Th2La2O7 (P-4m2) by G₀W₀@r2SCAN, before the exciton => computed G₀W₀ quasiparticle gap (excitonic effects neglected) 4.52 eV
NbICl3 (Imm2) by G₀W₀@r2SCAN, before the exciton => computed G₀W₀ quasiparticle gap (excitonic effects neglected) 1.27 eV
KRbO (Pnma) by G₀W₀@r2SCAN, before the exciton => computed G₀W₀ quasiparticle gap (excitonic effects neglected) 4.40 eV
AgAl3S5 (P1) by G₀W₀@r2SCAN, before the exciton => computed G₀W₀ quasiparticle gap (excitonic effects neglected) 4.29 eV
KMgCl3 (Pm-3m) by G₀W₀@r2SCAN, before the exciton => computed G₀W₀ quasiparticle gap (excitonic effects neglected) 7.94 eV
H2SiO2 (P6122) by G₀W₀@r2SCAN, before the exciton => computed G₀W₀ quasiparticle gap (excitonic effects neglected) 11.10 eV
TiP2O6 (R-3) by G₀W₀@r2SCAN, before the exciton => computed G₀W₀ quasiparticle gap (excitonic effects neglected) 4.70 eV
LiBaP (P-6m2) by G₀W₀@r2SCAN, before the exciton => computed G₀W₀ quasiparticle gap (excitonic effects neglected) 1.52 eV
Zn3S2O11Te (P1) by G₀W₀@r2SCAN, before the exciton => computed G₀W₀ quasiparticle gap (excitonic effects neglected) 7.07 eV
barium nitride hydride (Ba2NH) (R-3m) by G₀W₀@r2SCAN, before the exciton => computed G₀W₀ quasiparticle gap (excitonic effects neglected) 2.05 eV
rubidium silanide (RbSiH3) (P2_1/m) by G₀W₀@r2SCAN, before the exciton => computed G₀W₀ quasiparticle gap (excitonic effects neglected) 4.00 eV
beta-boron trioxide by G₀W₀@r2SCAN, before the exciton => computed G₀W₀ quasiparticle gap (excitonic effects neglected) 12.09 eV
ZrNBr (Pmmn) by G₀W₀@r2SCAN, before the exciton => computed G₀W₀ quasiparticle gap (excitonic effects neglected) 3.14 eV
InYCl4 (P2/c) by G₀W₀@r2SCAN, before the exciton => computed G₀W₀ quasiparticle gap (excitonic effects neglected) 5.71 eV
vlasovite (ZrNa2Si4O11) (C2/c) by G₀W₀@r2SCAN, before the exciton => computed G₀W₀ quasiparticle gap (excitonic effects neglected) 7.82 eV
Ba2ScVO6 (Fm-3m) by G₀W₀@r2SCAN, before the exciton => computed G₀W₀ quasiparticle gap (excitonic effects neglected) 2.71 eV